1. fully passivated Ge(100)-2×1 with one SH on each dimer atom along one side of the row and one H on each along the other, band of the S-H stretch of weakly hydrogen-bonded SH bonded to Ge (3 modes per cell), simulation cell of 1.3 nm²: rev-vdW-DF2 (remark: not checked against measurements) per-cell infrared absorption intensity for light polarized normal to the surface 0.3 km/mol
2. RuSi (Pm-3m), in tension along [211], other stresses relaxed: r²SCAN minimum eigenvalue of the acoustic tensor at 5% tensile strain 72.4 GPa